DFT results

Task: estimate the MACE-MPA-0 (machine-learned potential) result for Na2RbSbO4 (I-42m, no. 121) (remark: without LO-TO splitting).
Answer: maximum zone-center phonon frequency (no LO-TO splitting) 701 cm⁻¹

Task: estimate the DFT-LDA result for the (010) surface of In3SbS6 (P21/m) (5.8 Å film) (remark: doubtful: it includes the strain energy of another functional's geometry).
Answer: surface energy σ 0.8 J/m2